| formula | method | remark | thermochemical onset at 0 K [eV] |
|---|---|---|---|
| the gas-phase dissociative ionization e⁻ + InMe2(SMe) → InMe(SMe) + CH3⁺ + 2 e⁻ | B2GP-PLYP-D3(BJ)//ωB97X-D3(BJ) | not checked against measurements | 12.36 |
| gas-phase dissociative electron attachment e⁻ + WO2Me → W(O)Me⁻ + O | ωB97M-V//ωB97X-D3(BJ) | not checked against measurements | 5.92 |
| dissociative attachment process e + SiFI → I⁻ + SiF in the gas phase | ωB97M-V//ωB97X-D3(BJ) | not checked against measurements | 0.15 |
| ionizing electron–TiF(OH)2 collision in the gas phase that yields the TiF(OH) cation, a neutral OH fragment and 2 free electrons | r2SCAN-D4//ωB97X-D3(BJ) | not checked against measurements | 12.45 |